According to r²SCAN+rVV10, Tl2In2SnI6 in C2/m has an average Bader volume per Tl atom of 33.3 Å³, an average Bader volume per In atom of 32.0 Å³, an average Bader volume per Sn atom of 25.6 Å³ and an average Bader volume per I atom of 50.2 Å³. At the r2SCAN level, KFrN4 in I41/amd shows an average Bader volume per Fr atom of 43.5 Å³, an average Bader volume per K atom of 20.3 Å³ and an average Bader volume per N atom of 19.1 Å³. According to r2SCAN, Cd16Au7Na6 in Fm-3m has an average Bader volume per Na atom of 10.6 Å³, an average Bader volume per Au atom of 27.2 Å³ and an average Bader volume per Cd atom of 23.8 Å³. According to r2SCAN, CuNiSi in P21/m has an average Bader volume per Ni atom of 11.0 Å³, an average Bader volume per Cu atom of 11.7 Å³ and an average Bader volume per Si atom of 12.5 Å³. At the r2SCAN level, LuI3O9 in P21/c shows an average Bader volume per Lu atom of 11.8 Å³, an average Bader volume per I atom of 16.5 Å³ and an average Bader volume per O atom of 15.1 Å³. At the r2SCAN level, Sn2Sc8Te in C2/m shows an average Bader volume per Sc atom of 17.4 Å³, an average Bader volume per Sn atom of 40.1 Å³ and an average Bader volume per Te atom of 35.8 Å³. At the r2SCAN level, CoErSi2 in Cmcm shows an average Bader volume per Er atom of 14.9 Å³, an average Bader volume per Co atom of 14.7 Å³ and an average Bader volume per Si atom of 16.6 Å³. According to r2SCAN, Cs2SrCeO4 in P2/m has an average Bader volume per Cs atom of 30.9 Å³, an average Bader volume per Sr atom of 17.3 Å³, an average Bader volume per Ce atom of 16.7 Å³ and an average Bader volume per O atom of 16.5 Å³. According to r²SCAN+rVV10, ReO2Cl3 in Pnnm has an average Bader volume per Re atom of 10.8 Å³, an average Bader volume per O atom of 15.0 Å³ and an average Bader volume per Cl atom of 27.4 Å³. At the r²SCAN+rVV10 level, C6H18Br4N2Po in Cc shows an average Bader volume per N atom of 12.8 Å³, an average Bader volume per H atom of 5.7 Å³, an average Bader volume per C atom of 8.2 Å³, an average Bader volume per Po atom of 34.9 Å³ and an average Bader volume per Br atom of 39.4 Å³. According to r2SCAN, OsYGeSi in P21/m has an average Bader volume per Y atom of 15.8 Å³, an average Bader volume per Os atom of 23.8 Å³, an average Bader volume per Ge atom of 24.0 Å³ and an average Bader volume per Si atom of 10.4 Å³. According to r2SCAN, CoRh4Ir4 in I4/mmm has an average Bader volume per Co atom of 9.6 Å³, an average Bader volume per Rh atom of 13.4 Å³ and an average Bader volume per Ir atom of 15.0 Å³. According to r2SCAN, EuHgSn in P63mc has an average Bader volume per Eu atom of 21.6 Å³, an average Bader volume per Hg atom of 29.9 Å³ and an average Bader volume per Sn atom of 31.4 Å³. At the r2SCAN level, Al17Zn12 in I-43m shows an average Bader volume per Zn atom of 17.1 Å³ and an average Bader volume per Al atom of 14.4 Å³. According to r2SCAN, Ca5Sn2 in Ibam has an average Bader volume per Ca atom of 19.9 Å³ and an average Bader volume per Sn atom of 62.7 Å³. At the r²SCAN+rVV10 level, RuCu2Cl6 in R-3 shows an average Bader volume per Cu atom of 14.0 Å³, an average Bader volume per Ru atom of 12.9 Å³ and an average Bader volume per Cl atom of 24.0 Å³.